Simulation summary

Task: estimate the rev-vdW-DF2 result for ordered Ta0.5Nb1.5Ru (Amm2, orthorhombic) (remark: doubtful: it includes the strain energy of another functional's geometry).
Answer: energy of mixing from Ta2Ru and Nb2Ru in the I4/mmm structure -2.418 meV/atom